We ran LDA on the (10-10) surface of trigonal KTlCl2 (space group No. 164) (11.2 Å film) and found that its ionisation energy is 6.3 eV.
We ran PBE on the (111) surface of Li2O (space group Fm-3m) (13.4 Å film) and found that its ionisation energy is 3.9 eV.
When a two-dimensional structure of rhombohedral In2SeS (space group No. 160) (2 layers) is calculated with PBE+D3(BJ) (remark: doubtful), the ionisation energy is 6.0 eV.
When the (11-20) surface of trigonal Al3As2Sb (space group No. 156) (6.3 Å film) is calculated with HSE06@PBE, the ionisation energy is 5.5 eV.